Compound, Case, Method, Remark, Result
Re(0001) with its terrace covered by 1.0 O per nm², "etch step *ReO + *O → ReO2(g) (the Re is an adatom, and takes O from the terrace), periodic surface cell, 1.05 nm² in area", rev-vdW-DF2//r²SCAN+rVV10, not checked against measurements; the open-shell product is less sure, "overall energy barrier, desorption included (largest energy rise from any state to any later state) 5.61 eV"
ZB Al0.67Sc0.33N containing 12.5% lanthanum (cation basis), "fully relaxed, single Al26Sc16La6N48 SQS", HSE06 on r²SCAN+rVV10 geometries, not checked against measurements, total energy difference with respect to the wurtzite phase 125.8 meV per formula unit
amorphous In-Ga-Zn oxide (In:Ga:Zn = 2:2:1), "In atom (bonded to 6 O; 2.94 Å from the defect) at interstitial H (charge +1; as a hydroxyl; nearest metals Ga at 2.4 Å, Ga at 2.4 Å, In at 2.9 Å, In at 3.1 Å and Ga at 3.1 Å)", DFT (r2SCAN), "not checked against measurements; a learned potential made the glass; without the cell's charged background, about 0.2 eV higher per unit of positive charge; with the core hole its sign may differ", In 1s BE shift (initial state only) vs. mean In BE of the defect-free film -0.13 eV; initial-state In 1s core-level shift (CLS) from the same atom's binding energy in the pristine structure 0.10 eV
bare TiN(100) surface, "ordered monolayer of the amine C18H39N (R-NH2 → RNH2*, R = octadecyl), 3.74 × 10¹⁴ molecules/cm², 1 per cell", rev-vdW-DF2, -, number of gauche defects in the tails 0 per cell; average number of bonds formed with the substrate 1 per molecule; adsorbate nitrogen to surface titanium bond length 2.34 Å
CH3OH(ads) → CH3(ads) + OH(ads) on hexagonal MoSi2(10-11) (Si termination), -, harmonic transition-state theory on rev-vdW-DF2, this method missed its lab check on barriers; a structure isn't fully relaxed, "log10 k_fwd (s⁻¹) at 200 °C 5.1; log10 k_fwd (s⁻¹) at 300 °C 6.7; log10 k_fwd (s⁻¹) at 400 °C 7.8; log10 of the reverse rate constant in s⁻¹ at 300 °C, per site at unit coverages -8.6; log10 γ at 300 °C, γ = reaction probability per gas-surface collision -4.7"
"amorphous mixed oxide of indium, gallium and zinc in the atomic proportions 4:2:3", "Ga atom (neighbours O at 1.79, 1.81, 1.87 and 1.88 Å; nearest metal Ga at 2.94 Å; 2.78 Å from the defect) at interstitial H (charge +1; as a hydroxyl; nearest metals Zn at 2.5 Å, Zn at 2.5 Å, In at 2.5 Å, Ga at 2.8 Å and Ga at 2.8 Å)", DFT (r2SCAN), such values missed their lab check; a learned potential made the glass, ⁷¹Ga quadrupolar coupling constant C_Q -21.5 MHz; EFG tensor asymmetry 0.84
Th3P4-type hafnium(IV) nitride, -, optB88-vdW//rev-vdW-DF2, not checked against measurements, formation energy from the elements -1.75 eV per atom
am-Ga2O3, "Ga atom (neighbours O at 1.83, 1.85 and 1.93 Å; nearest metal Ga at 3.07 Å; 1.91 Å from the defect) with the most spin in its sphere at an O vacancy (charge +1; the missing O was bonded to 3 Ga; nearest metals Ga at 1.9 Å, Ga at 2.3 Å, Ga at 2.5 Å, Ga at 2.7 Å and Ga at 2.9 Å)", DFT (r2SCAN), not checked against measurements; a learned potential made the glass; the structure isn't a minimum in HSE06; this method's Ga and In couplings were 30 to 70% too small in two measured radicals; the isotropic part lacks core polarization; this form is never the stable one in HSE06, ⁶⁹Ga isotropic HFC constant 2864 MHz; smallest-magnitude ⁶⁹Ga A-tensor principal value 2796 MHz; intermediate-magnitude principal value of the ⁶⁹Ga hyperfine tensor 2797 MHz; ⁶⁹Ga HFC tensor principal value of greatest magnitude 3000 MHz